First-principles data

[HSE] thortveitite-type Y2Si2O7: energy of formation = -3.38 eV per atom
[r2SCAN+rVV10] NiPt3Ge4Te4 (R3): energy of formation = -0.39 eV per atom
[r²SCAN] Zr3Ta2Ge3 (P63/mcm): energy of formation = -0.74 eV per atom
[r2SCAN+rVV10] Cd3Se4 (C222): energy of formation = -0.48 eV per atom
[r2SCAN+rVV10] Li3Cu3SeS2 (Cmcm): energy of formation = -0.76 eV per atom
[r²SCAN] AgInS2 (P212121): energy of formation = -0.53 eV per atom
[r2SCAN+rVV10] Si4B30As4P (P-1): energy of formation = -0.19 eV per atom
[r²SCAN] CoSbTe (P213): energy of formation = -0.14 eV per atom
[r2SCAN+rVV10] Y2ZnGaSiAsO2 (R3m): energy of formation = -1.89 eV per atom
[r2SCAN+rVV10] Sn5S6 (C2/m): energy of formation = -0.43 eV per atom
[r²SCAN] Ti2Be3Si (R-3m): energy of formation = -0.45 eV per atom
[r2SCAN+rVV10] TlSbSe2 (P-1): energy of formation = -0.39 eV per atom
[r²SCAN] Al2WN3 (I4/mmm): energy of formation = -0.71 eV per atom
[HSE] HgGa2SiP4 (I-4): energy of formation = -0.30 eV per atom
[r²SCAN] PbLaSn2SiP3S12 (P1): energy of formation = -0.76 eV per atom
[r2SCAN+U] NaBi2SbO6 (Pa-3): energy of formation = -1.62 eV per atom